Computed values

When Mg2GaIn3O8 in R3m is calculated with MACE-MPA-0 (machine-learned potential), the stiffness matrix element C44 is 55.70 GPa, the maximum phonon frequency at Γ (simulation cell) is 602.9 cm^-1, the isotropic Poisson ratio (VRH) is 0.301, the isotropic aggregate VP is 6.174 km/s, the aggregate shear-wave velocity VS is 3.295 km/s and the Debye temperature from elastic constants is 472.9 K.

When LiCu2TaS4 in P-42m, no. 111 is calculated with GGA-PBEsol, the stiffness matrix element C44 is 5.51 GPa, the maximum phonon frequency at Γ (simulation cell) is 432.1 cm^-1, the isotropic Poisson ratio (VRH) is 0.266, the isotropic aggregate VP is 3.351 km/s, the aggregate shear-wave velocity VS is 1.891 km/s and the Debye temperature from elastic constants is 222.8 K.

When ordered CdS0.5Te0.5 in I-42d, no. 122 is calculated with PET-OMat-S+D3(BJ) (machine-learned potential), the stiffness matrix element C44 is 20.27 GPa, the isotropic Poisson ratio (VRH) is 0.373, the isotropic aggregate VP is 3.451 km/s, the aggregate shear-wave velocity VS is 1.551 km/s and the Debye temperature from elastic constants is 168.4 K.

When Pt2Ga2Al in P-3m1, no. 164 is calculated with PET-OMAD-S (machine-learned potential), the stiffness matrix element C44 is 45.08 GPa, the isotropic Poisson ratio (VRH) is 0.340, the isotropic aggregate VP is 4.278 km/s, the aggregate shear-wave velocity VS is 2.107 km/s and the Debye temperature from elastic constants is 279.0 K.

We ran GAM on CdSnSb2 in I-42d, no. 122 and found that its stiffness matrix element C44 is 22.10 GPa, its isotropic Poisson ratio (VRH) is 0.265, its isotropic aggregate VP is 3.202 km/s, its aggregate shear-wave velocity VS is 1.811 km/s and its Debye temperature from elastic constants is 177.9 K.

We ran GGA-PBEsol on NaAuC2 in P4/mmm, no. 123 and found that its stiffness matrix element C44 is 2.62 GPa and its isotropic Poisson ratio (VRH) is 0.288.

We ran SevenNet-l3i5 (machine-learned potential) on Nb4W3Mo2 in P-3m1, no. 164 and found that its stiffness matrix element C44 is 52.44 GPa, its isotropic Poisson ratio (VRH) is 0.398, its isotropic aggregate VP is 4.869 km/s, its aggregate shear-wave velocity VS is 2.006 km/s and its Debye temperature from elastic constants is 263.1 K.

When TaFePt2 in I4/mmm is calculated with MACE-MPA-0 (machine-learned potential), the stiffness matrix element C44 is 138.1 GPa, the isotropic Poisson ratio (VRH) is 0.300, the isotropic aggregate VP is 4.827 km/s, the aggregate shear-wave velocity VS is 2.580 km/s and the Debye temperature from elastic constants is 347.9 K.

We ran PET-OMAD-S (machine-learned potential) on CdZnPbGeAs4 in I-4, no. 82 and found that its stiffness matrix element C44 is 30.87 GPa, its maximum phonon frequency at Γ (simulation cell) is 242.0 cm^-1, its energy relative to the composition-weighted average of CdZnGe2As4 and CdZnPb2As4 in their I-4 forms is 14.33 meV/atom, its isotropic Poisson ratio (VRH) is 0.310, its isotropic aggregate VP is 3.772 km/s and its aggregate shear-wave velocity VS is 1.979 km/s.

When Ti5MoRu4 in P4/mmm, no. 123 is calculated with MACE-MPA-0 (machine-learned potential), the stiffness matrix element C44 is 67.68 GPa, the isotropic Poisson ratio (VRH) is 0.314, the isotropic aggregate VP is 6.289 km/s, the aggregate shear-wave velocity VS is 3.278 km/s and the Debye temperature from elastic constants is 444.6 K.

We ran SevenNet-0 (machine-learned potential) on Na2CN2 in C2/m, no. 12 (remark: doubtful) and found that its stiffness matrix element C44 is 10.09 GPa, its isotropic Poisson ratio (VRH) is 0.300, its isotropic aggregate VP is 5.747 km/s, its aggregate shear-wave velocity VS is 3.074 km/s and its Debye temperature from elastic constants is 429.0 K.

We ran PET-MAD-S 1.6 (machine-learned potential) on CaPt2Ga2 in P4/nmm, no. 129 and found that its stiffness matrix element C44 is 32.29 GPa, its isotropic Poisson ratio (VRH) is 0.398, its isotropic aggregate VP is 3.475 km/s, its aggregate shear-wave velocity VS is 1.431 km/s and its Debye temperature from elastic constants is 181.4 K.